Calculated properties

With PBE0-D3(BJ)//ωB97X-D3(BJ), we obtain for the gas-phase reaction InH2F + H2 → InH3 + HF (remark: the same calculation in ωB97M-V missed its lab check on activation energies) an enthalpy of the singlet transition state relative to the separated reactants at 298 K of 66.1 kJ/mol.
Calculations on the gas-phase reaction MoO2(CH3O)Br + CH3OH → MoO2(CH3O)2 + HBr with PW6B95-D3(BJ)//ωB97X-D3(BJ) (remark: the same calculation in ωB97M-V missed its lab check on activation energies) yield an enthalpy of the singlet transition state relative to the separated reactants at 298 K of 28.8 kJ/mol.
Calculations on the gas-phase protolysis Sc(Me-amd)Cp2 + HCOOH → Sc(Me-amd)(HCOO)Cp + CpH (Me-amd: N,N'-dimethylacetamidinate) with PBE0-D3(BJ)//ωB97X-D3(BJ) (remark: the same calculation in ωB97M-V missed its lab check on activation energies) yield an enthalpy of the singlet transition state relative to the separated reactants at 298 K of 12.0 kJ/mol.
Calculations on the abstraction SiCl(CH3)3(g) + CH3(g) → Si(CH3)3(g) + CH3Cl(g) with PBE0-D3(BJ)//ωB97X-D3(BJ) (remark: the same calculation in ωB97M-V missed its lab check on activation energies) yield an activation enthalpy at 298 K relative to the separated reactants on the doublet surface of 142.4 kJ/mol.
Calculations on the gas-phase oxygen atom transfer (OAT) reaction of Pt(CH2CHCH2)2 with N2O forming PtO(CH2CHCH2)2 and N2 with PBE0-D3(BJ)//ωB97X-D3(BJ) (remark: the same calculation in ωB97M-V missed its lab check on activation energies; a far lower saddle may exist) yield an enthalpy of the singlet transition state relative to the separated reactants at 298 K of 212.9 kJ/mol.
Calculations on the gas-phase protolysis Nb((CH3)3CN)(N(CH3)2)3 + (CH3)3CNH2 → Nb((CH3)3CNH)((CH3)3CN)(N(CH3)2)2 + HN(CH3)2 with ωB97M-V//ωB97X-D3(BJ) (remark: this method missed its lab check on activation energies) yield an enthalpy of the singlet transition state relative to the separated reactants at 298 K of 14.1 kJ/mol.
With PBE0-D3(BJ)//ωB97X-D3(BJ), we obtain for the gas-phase reaction MoO2(OH)Cl + H2O → MoO2(OH)2 + HCl (remark: the same calculation in ωB97M-V missed its lab check on activation energies) an enthalpy of the singlet transition state relative to the separated reactants at 298 K of 38.1 kJ/mol.
With ωB97M-V//ωB97X-D3(BJ), we obtain for the gas-phase protolysis Pt(CH2CHCH2)2 + CH3SH → Pt(CH2CHCH2)(CH3S) + CH3CHCH2 (remark: this method missed its lab check on activation energies) an enthalpy of the singlet transition state relative to the separated reactants at 298 K of 14.5 kJ/mol.